Simulation summary

| crystal | symmetry | method | result |
|---|---|---|---|
| Mg₂Ir₃Zn₃ | Amm2 | r2SCAN | N_5d(EF) of Ir in states/(eV·Ir atom) 0.85; N_3d(EF) of Zn in states/(eV·Zn atom) 0.021 |
| Zr4Ru7Si6 | Im-3m | r2SCAN | N_4d(EF) of Zr in states/(eV·Zr atom) 0.39; N_4d(EF) of Ru in states/(eV·Ru atom) 0.67; N_3p(EF) of Si in states/(eV·Si atom) 0.25 |
| Sc₆As₃P₂Te | C2/m | r2SCAN | N_3d(EF) of Sc in states/(eV·Sc atom) 0.31; N_4s(EF) of As in states/(eV·As atom) 0.001; N_4p(EF) of As in states/(eV·As atom) 0.049; N_3p(EF) of P in states/(eV·P atom) 0.041; N_5s(EF) of Te in states/(eV·Te atom) 0.001; N_5p(EF) of Te in states/(eV·Te atom) 0.053 |
| AgBiZnO4 | Imma | r2SCAN | N_4d(EF) of Ag in states/(eV·Ag atom) 0.32; N_6s(EF) of Bi in states/(eV·Bi atom) 0.001; N_6p(EF) of Bi in states/(eV·Bi atom) 0.002; N_3d(EF) of Zn in states/(eV·Zn atom) 0.010; N_2p(EF) of O in states/(eV·O atom) 0.061 |
| LaCu4Ag8 | I4/mmm | r2SCAN | N_5d(EF) of La in states/(eV·La atom) 1.04; N_4f(EF) of La in states/(eV·La atom) 0.094; N_3d(EF) of Cu in states/(eV·Cu atom) 0.093; N_4d(EF) of Ag in states/(eV·Ag atom) 0.046 |
| GdNi | Cmcm | r2SCAN | N_5d(EF) of Gd in states/(eV·Gd atom) 0.74; N_4f(EF) of Gd in states/(eV·Gd atom) 0.029; N_3d(EF) of Ni in states/(eV·Ni atom) 0.32 |
| La3RuAg2 | Immm | r2SCAN | N_5d(EF) of La in states/(eV·La atom) 0.87; N_4f(EF) of La in states/(eV·La atom) 0.076; N_4d(EF) of Ru in states/(eV·Ru atom) 0.23; N_4d(EF) of Ag in states/(eV·Ag atom) 0.027 |
| ZrRuIrIn | F-43m | r2SCAN | N_4d(EF) of Zr in states/(eV·Zr atom) 0.029; N_4d(EF) of Ru in states/(eV·Ru atom) 0.14; N_5d(EF) of Ir in states/(eV·Ir atom) 0.096; N_5s(EF) of In in states/(eV·In atom) 0.00; N_5p(EF) of In in states/(eV·In atom) 0.014 |
| ordered Hf₂.₅Zr₀.₅Fe₂ | P4/mmm | r2SCAN | N_5d(EF) of Hf in states/(eV·Hf atom) 0.50; N_4d(EF) of Zr in states/(eV·Zr atom) 1.37; N_3d(EF) of Fe in states/(eV·Fe atom) 0.43 |
| Y₅CoAg₂ | Pbam | r2SCAN | N_4d(EF) of Y in states/(eV·Y atom) 0.98; N_3d(EF) of Co in states/(eV·Co atom) 0.31; N_4d(EF) of Ag in states/(eV·Ag atom) 0.040 |
| Ti₃InC₂ MAX phase | - | r2SCAN | N_3d(EF) of Ti in states/(eV·Ti atom) 0.45; N_5s(EF) of In in states/(eV·In atom) 0.033; N_5p(EF) of In in states/(eV·In atom) 0.15; N_2p(EF) of C in states/(eV·C atom) 0.032 |
| Ba6AuN3 | P21/m | r2SCAN+rVV10 | N_5d(EF) of Ba in states/(eV·Ba atom) 0.32; N_5d(EF) of Au in states/(eV·Au atom) 0.013; N_2p(EF) of N in states/(eV·N atom) 0.11 |
| LaMg₂Ag₂ | I4/mmm | r2SCAN | N_5d(EF) of La in states/(eV·La atom) 1.53; N_4f(EF) of La in states/(eV·La atom) 0.16; N_4d(EF) of Ag in states/(eV·Ag atom) 0.045 |
| BaCu₃Si₂ | C2/m | r2SCAN | N_5d(EF) of Ba in states/(eV·Ba atom) 0.54; N_3d(EF) of Cu in states/(eV·Cu atom) 0.14; N_3p(EF) of Si in states/(eV·Si atom) 0.57 |
| PtSbTe₄ | P2/m | r2SCAN+rVV10 | N_5d(EF) of Pt in states/(eV·Pt atom) 0.23; N_5s(EF) of Sb in states/(eV·Sb atom) 0.20; N_5p(EF) of Sb in states/(eV·Sb atom) 0.10; N_5s(EF) of Te in states/(eV·Te atom) 0.015; N_5p(EF) of Te in states/(eV·Te atom) 0.41 |
| SrCaCuGeSi₂ | Fmmm | r2SCAN | N_4d(EF) of Sr in states/(eV·Sr atom) 0.13; N_3d(EF) of Ca in states/(eV·Ca atom) 0.15; N_3d(EF) of Cu in states/(eV·Cu atom) 0.035; N_4s(EF) of Ge in states/(eV·Ge atom) 0.002; N_4p(EF) of Ge in states/(eV·Ge atom) 0.11; N_3p(EF) of Si in states/(eV·Si atom) 0.14 |